Calculated properties

Q: What does PBEsol give for a zirconium-on-titanium substitution (next to 6 Si, 2 Ti and 4 W) in Ti2WMoSi4 [Pmm2, #25] (substituted fraction x = 1/8)?
A: The lattice constant a is 3.059 Å, the lattice constant b is 8.039 Å, the lattice constant c is 4.733 Å, the mean distance from the doped site to its 12 nearest neighbours is 2.818 Å and the change in volume per atom is 1.579 %.

Task: estimate the PBEsol result for Li3Mg3Hg2 [P-6m2, #187].
Answer: lattice constant a 6.015 Å and lattice constant c 4.818 Å